| crystal | space group | theory | remark | mixing enthalpy with respect to C2/m Sb₂SSeTe and C2/m Bi₂SSeTe [meV/atom] |
|---|---|---|---|---|
| Bi₃SbS₂Se₂Te₂ | Cm | PBEsol+D3 | doubtful: it includes the strain energy of another functional's geometry | -1.353 |
| BiSbSSeTe | C2/m | PBEsol+D3 | doubtful: it includes the strain energy of another functional's geometry | -6.855 |